First-principles data

crystal & symmetry & system & method & ionization potential [eV] \\
\hline
epsilon-indium monoselenide & - & two-dimensional (2D) nanosheet, 2 layers & PBE+D3 & 5.6 \\
MnBi2S4 & No. 166 & two-dimensional (2D) nanosheet, 1 layer & DFT (LDA) & 5.7 \\